Simulation summary

ωB97X-D3(BJ) run on gaseous HfCl4(NMe3)⁻, doublet, anion of: tetrachloro(trimethylamine)hafnium finished: maximum Hirshfeld net spin (α − β) at any one chlorine centre = 0.07, Hirshfeld spin population on the trimethylamine ligand = 0.07